formula	space group	case	theory	remark	surface formation energy [J/m^2]
AlTa	P4/mmm	(100) surface	r2SCAN	-	2.47
epsilon-Co3N	-	(10-10) surface	r2SCAN	-	1.81
IrMg3La	P2_1/m	(10-4) surface	r2SCAN	-	0.83
GaCdSbS	R3m	(01-18) surface	r²SCAN+rVV10	-	0.61
Al4C3	P6_3mc	(10-10) surface	r2SCAN	-	1.65
W5N6	P6_3/mcm	(21-30) surface	r²SCAN+rVV10	-	3.36
dolomite CaMgC2O6	R-3	(01-12) surface	r2SCAN	-	0.74
Bi2Sn2Mg	Cmc2_1	(010) surface	r2SCAN	-	0.18
FeMn3Ge2	Amm2	(100) surface	r²SCAN+rVV10	-	1.42
Sc2GeO5	C2/c	(20-1) surface	r²SCAN+rVV10	-	1.29
Ga7Cu2Rh	P4/mnc	(110) surface	r2SCAN	-	0.92
Zn3Au2La	P6/mmm	(21-30) surface	r2SCAN	-	1.10
Zr3Cu4Si2	P-62m	(20-21) surface	r2SCAN	-	2.01
PdNb2	Fmmm	(113) surface	r2SCAN	-	2.21
Ru2Si	Pnma	(010) surface	r²SCAN+rVV10	-	2.73
Al4CdAs4Se	Imm2	(010) surface	r2SCAN	-	0.57
Ti6ON	P-31c	(10-12) surface	r2SCAN	-	2.37
BaZnO2	P3121	(0001) surface	r²SCAN+rVV10	-	1.09
BeZnO2	Pna2_1	(100) surface	r2SCAN	-	1.20
W2TiSi6	C222	(100) surface	r2SCAN	-	2.06
KAlSi3O8	P-1	(110) surface	r2SCAN	-	1.11
TaGdB4	Pbam	(010) surface	r2SCAN	-	2.49
Hf2La2O7 pyrochlore	-	(110) surface	r2SCAN	-	1.42
Ta4TiSr3O15	Pc	(011) surface	r2SCAN	may be polar	1.24